Calculated properties

When GaAs doped to 10^17 cm⁻³ with tin and grown at 600 °C with the anion chemical potential a fraction 0 of the way from the anion-poor to the anion-rich limit is calculated with our DFT code (r2SCAN) (remark: in holes, at the solubility limit), the log10 of the doping limit per cm³ is 17.62.

When SnS doped to 10^18.3 cm⁻³ with sodium and grown at 350 °C with the anion chemical potential a fraction 1 of the way from the anion-poor to the anion-rich limit is calculated with VASP (PBEsol with hybrid band edges) (remark: in holes, at the solubility limit), the log10 of the doping limit per cm³ is 19.86.